Calculated properties

Within HSE06 on r2SCAN geometries, a Zn atom (bonded to 4 O; 2.79 Å from the defect) at an O vacancy holding one H (charge -1; as H on metal; the missing O was bonded to 3 In and 1 Ga; nearest metals Ga at 1.6 Å, In at 1.8 Å, In at 2.3 Å, In at 2.7 Å and In at 3.4 Å) in amorphous In-Ga-Zn-O (In:Ga:Zn = 3:1:1) (remark: such values missed their lab check; a learned potential made the glass; metals trap two of the electrons, and in HSE06 such forms are almost never as stable as charge +1) is found to have a ⁶⁷Zn quadrupole coupling constant (C_Q) of -31.2 MHz.
gaseous OsBr3 (name: osmium tribromide) was studied in binary-encounter-Bethe (BEB) theory on G0W0 levels//ωB97X-D3(BJ) (remark: not checked against measurements), where its total ionisation cross section σ<sub>ion</sub> for 70 eV electrons equals 18.8 Å², its total ionisation cross section σ<sub>ion</sub> for 100 eV electrons equals 17.7 Å², its total ionisation cross section σ<sub>ion</sub> for 200 eV electrons equals 13.4 Å², its total ionisation cross section σ<sub>ion</sub> for 500 eV electrons equals 7.62 Å² and its total ionisation cross section σ<sub>ion</sub> for 1000 eV electrons equals 4.55 Å².
Within PW6B95-D3(BJ)//ωB97X-D3(BJ), the insertion channel of the gas-phase SiHCl + PtCl₂(CO)₂ reaction leading to Pt(SiHCl₂)Cl(CO)₂ (remark: the same calculation in ωB97M-V missed its lab check on transition metals' reaction enthalpies) is found to have a Δ<sub>r</sub>H(298 K) of -311.4 kJ/mol.
An O atom (bonded to 1 Ga and 3 Zn; 2.57 Å from the defect) at an O vacancy (charge 0; the missing O was bonded to 1 In, 1 Ga and 2 Zn; nearest metals Zn at 1.6 Å, Zn at 1.7 Å, In at 2.2 Å, Ga at 2.4 Å and Zn at 2.8 Å) in amorphous In-Ga-Zn-O (In:Ga:Zn = 1:3:6) was studied in r2SCAN (remark: not checked against measurements; a learned potential made the glass; with the core hole its sign may differ), where its ΔE<sub>B</sub>(O 1s, initial state) with respect to the pristine-film O average equals 0.32 eV and its initial-state O 1s core-level binding energy shift relative to the same atom in the defect-free structure equals 0.43 eV.
Within DD-PBE0 on r2SCAN geometries, interstitially incorporated Rh in amorphous Nb<sub>2</sub>O<sub>5</sub> (charge state +3, E<sub>F</sub> at midgap, averaged over the lowest-energy site of each cell) (remark: not checked against measurements; a learned potential made the glass) is found to have a solution energy relative to a free Rh atom of -5.64 eV.
the product complex (PC) for the ligand exchange Hf(CH<sub>3</sub>O)<sub>4</sub>(g) + Zn(C<sub>2</sub>H<sub>5</sub>)<sub>2</sub>(g) → Hf(C<sub>2</sub>H<sub>5</sub>)(CH<sub>3</sub>O)<sub>3</sub>(g) + Zn(C<sub>2</sub>H<sub>5</sub>)(CH<sub>3</sub>O)(g) (in the singlet electronic state) was studied in ωB97M-V//ωB97X-D3(BJ) (remark: not checked against measurements), where its H<sub>rel</sub> (298 K, separated reactants as zero) equals -59.1 kJ/mol.
Within RPBE on r2SCAN geometries, vacancy-mediated migration of Cr in ZrB<sub>2</sub> [P6/mmm, hexagonal] (occupying the Zr lattice site, associated with a missing Zr atom) is found to have a Cr magnetic moment in the lowest-energy configuration of 1.70 μB.
Within ωB97M-V without VV10//ωB97X-D3(BJ), gaseous ScEt2(OH) (name: diethyl(hydroxo)scandium) (remark: not checked against measurements) is found to have an average static electronic dipole polarizability of 13.7 Å³.
Within ωB97M-V/SMD//B3LYP-D4, H<sub>3</sub>PO<sub>4</sub>-mediated Si–N bond cleavage in the Si(OH)<sub>3</sub>-NHSiH<sub>3</sub> cluster model of SiN_x in water (2 extra explicit H2O, [etchant] = 1 M, associative pathway) (remark: this method missed its lab check) is found to have a complexation free energy at 25 °C (reactant complex minus separated reactants) of 22.7 kJ/mol, a ΔG<sub>TS1</sub> relative to the sum of the isolated reactants (Si–O bond making, T = 25 °C) of 36.8 kJ/mol, a free energy ΔG of the reaction intermediate referenced to infinitely separated reactants (adduct, 25 °C) of -0.7 kJ/mol, a G(TS2) − G(separated reactants) for the Si–N bond-breaking step at 25 °C of 14.1 kJ/mol and a relative Gibbs energy of the post-reaction complex (25 °C, separated reactants as zero) of -37.4 kJ/mol.
Within optB88-vdW//rev-vdW-DF2, SiH3SiHSiH3 adsorbed on Si-terminated NbSi2(10-12) precovered with 5.2 I per nm² (1.53 nm² cell) (remark: the same calculation in rev-vdW-DF2 missed its lab check on clean surfaces; the surface itself rearranges; the layer rearranges into a higher form than its reference, and a lower one may exist; an adsorbed state may be short-lived) is found to have an adsorption energy difference from the bare surface (positive if weaker) of 0.61 eV.
Within LDA, planar-constrained hexagonal h-AlN with 8.33% of the cations replaced by Be and 8.33% by Ge (no applied stress, one SQS realization with cell contents Al<sub>40</sub>Be<sub>4</sub>Ge<sub>4</sub>N<sub>48</sub>) (remark: not checked against measurements) is found to have an a-axis lattice parameter of 3.238 Å and a unit-cell parameter c of 4.178 Å.
Within r2SCAN with half a core hole, an O atom (neighbours Ga at 1.96 Å (which has 4 O), Ga at 1.97 Å (4 O), In at 2.17 Å (4 O); 2.24 Å from the defect) at an O vacancy (charge +2; the missing O was bonded to 3 In and 1 Ga; nearest metals Ga at 2.0 Å, In at 2.3 Å, In at 2.7 Å, In at 2.8 Å and In at 3.1 Å) in amorphous In-Ga oxide (In:Ga = 3:1) (1 eV broadening, energy scale calibrated to ZnO's measured peak) (remark: such values missed their lab check; a learned potential made the glass) is found to have a rising-edge energy at 0.25 Mb in the O K-edge absorption spectrum of 531.76 eV, a centroid energy of the O K-edge absorption spectrum between 528 and 548 eV of 538.36 eV, a location of the 1st of 2 maxima in the O K-edge absorption cross-section of 534.5 eV and an O K-edge absorption peak energy (2nd of 2 peaks) of 541.0 eV.
A complex of F incorporated on the O sublattice and F incorporated on the O sublattice in zircon-type HfSiO<sub>4</sub> (charge +1, spin 1/2, about C2 symmetry, nucleus: O with 1 Si at 1.63 Å and 2 Hf at 2.19 to 2.24 Å, 1.63 Å from the atom with the most spin, mean of 2 alike) was studied in DD-PBE0 on HSE06 geometries (remark: this charge is never the stable one; the sign means little, as η is near 1), where its ¹⁷O quadrupole coupling constant equals -3.37 MHz.
The reaction O-AlMe2* + H2O → O-AlMe(OH)* + CH4 (co-reactant's ligand exchange; following O-H* + AlMe3 → O-AlMe2* + CH4; the grafted Al is bonded to one O and one OH of the surface) on amorphous HfO<sub>2</sub> with 6.7 OH groups per square nanometer (in-plane supercell area 1.19 nm²) was studied in HSE06-D3(BJ)//r2SCAN+rVV10 (remark: not checked against measurements; one patch of a glass that a learned potential made; other bonds change too), where its ΔE<sub>rxn</sub> from the separated reactants to the separated products equals -0.80 eV, its reaction energy to the adsorbed product state, referenced to the separated reactants, before desorption equals -1.03 eV and its energy of desorption of the gaseous product equals 0.23 eV.
Si at the Σ13 (510)[001] symmetric tilt grain boundary in fcc Al (substituting for Al 1.1 Å from the boundary plane, one solute atom per 1.22 nm²) was studied in r2SCAN (remark: this method missed its lab check), where its segregation energy relative to a substitutional site in bulk Al (negative = favorable segregation) equals -0.29 eV.
The recoil ejection of B from the surface of free monolayer of h-BN (cell 4.06 nm², 0 K, highest B in the slab (3 B-N bonds to the surface) recoiling with 20.46 eV at 50° from the outward normal, azimuth random and open, single trajectory) was studied in r2SCAN molecular dynamics, where its m(B) within the atomic spheres at t = 82.53 fs equals 0.40 μB.